Computed values

PdCrO4 (space group I41md) by DFT (PBEsol) => magnetization M 0.3 Bohr magnetons per atom